Task: estimate the HSEsol result for ordered Ge1.5Sn0.5SiN4 in C2 (remark: doubtful: it includes the strain energy of another functional's geometry).
Answer: energy of mixing ΔE_mix (reference states: Ge3Si3N8 and Ge3Sn3N8, both in space group C2) 16.11 meV atom⁻¹